Simulation summary

At the rev-vdW-DF2 level, Ge2InGaTe5 [P3m1] (+2.25% biaxial strain in the (0001) plane) shows an out-of-plane strain normal to (0001) of -2.828 %.
According to PBE, Li2NiMn3O8 [R-3m] (-1% isotropic strain within the (0001) plane) (remark: not the ground state) has an out-of-plane strain normal to (0001) of 0.664 %.
At the PBEsol level, W4Mo [R-3m] (-1% isotropic strain within the (0001) plane) shows an out-of-plane strain normal to (0001) of 0.897 %.
According to PBE, K2RuCl3Br3 [R3m] (+3% biaxial strain in the (0001) plane) has an out-of-plane strain normal to (0001) of -2.101 %.
According to PBE+D3(BJ), CdI2-type hafnium disulfide (-1.5% isotropic strain within the (0001) plane) has an out-of-plane strain normal to (0001) of 0.557 %.
At the PBEsol level, GaAlSb2 [R3m] (+1.2% isotropic strain within the (0001) plane) shows an out-of-plane strain normal to (0001) of -0.633 %.
According to PBE+D3(BJ), O1-NiO2 [P-3m1] (+0.5% biaxial strain in the (0001) plane) has an out-of-plane strain normal to (0001) of -0.353 %.
At the PBE+D3(BJ) level, HfZrNbS6 [P3m1] (+1.2% isotropic strain within the (0001) plane) shows an out-of-plane strain normal to (0001) of -0.426 %.
At the PBE+D3(BJ) level, MoSTe [R3m] (+3.6% isotropic strain within the (0001) plane) shows an out-of-plane strain normal to (0001) of -2.120 %.
According to r²SCAN, W3Mo5N8 [P-6m2] (-1.5% biaxial strain in the (0001) plane) has an out-of-plane strain normal to (0001) of 0.862 %.
According to PBEsol, yttrium orthoaluminate [R-3c] (+1% isotropic strain within the (0001) plane) has an out-of-plane strain normal to (0001) of -0.501 %.
At the PBEsol level, InGaZnO4 [R3m] (-1% biaxial strain in the (0001) plane) shows an out-of-plane strain normal to (0001) of 0.966 %.